amorphous Si3N4 with 4.3 NH2 and 4.3 NH per nm², reaction N-H* + MoF6 → N-MoF5* + HF, 1.16 nm² cell, gas at 10 Pa by transition-state theory on optB88-vdW//r2SCAN+rVV10 (remark: r2SCAN+rVV10 missed its lab check on sticking probabilities; a lower path may exist; its edge-sharing tetrahedra may be unusually reactive; one patch of a glass that a learned potential made; the slab has a lower form) -> k$_{B}$ T² d ln k/dT for the reaction from the adsorbed state at 250 °C 0.52 eV, log10 of the first-order rate constant for reaction of the adsorbed species, in s⁻¹, at 250 °C 7.1, common logarithm of the rate coefficient for the reverse process (per second) at 250 °C 9.0, log10 of the reactive sticking coefficient at 250 °C -0.9
amorphous SiO$_{2}$ with 4.1 OH/nm², reaction [C4H11O2Si]* + Ru(tmm)(CO)3 → [C4H11O2Si]Ru(tmm)(CO)2* + CO (Ru(tmm)(CO)3 = tricarbonyl(trimethylenemethane)ruthenium) at a full inhibitor layer of butyltrihydroxysilane (bound by Si(nBu)(OH)3 + H* → SiC4H11O2* + H2O; 2.8 per nm²), cell footprint 1.45 nm², gas pressure set to 10 Pa by transition-state theory on r2SCAN+rVV10 (remark: not checked against measurements; an unconfirmed saddle; one patch of a glass that a learned potential made; the slab has a lower form; with estimated vibrations) -> k$_{B}$ T² d ln k/dT for the reaction from the adsorbed state at 250 °C 1.67 eV, log10(A / s⁻¹) for the reaction from the adsorbed state at 250 °C 11.9, log10 of the first-order rate constant for reaction of the adsorbed species, in s⁻¹, at 250 °C -4.2, common logarithm of the rate coefficient for the reverse process (per second) at 250 °C 9.0, log10 of the reactive sticking coefficient at 250 °C -16.3